First-principles data

## NbZr₂TiN₄ (space group P4/mmm)
r²SCAN results
second-order elastic constant C33: 564.0 GPa
second-order elastic constant C44: 134.6 GPa
isotropic Poisson ratio (VRH): 0.257
aggregate compressional wave velocity VP: 8.415 km/s
polycrystalline shear wave velocity: 4.813 km/s
Debye temperature (elastic): 712.6 K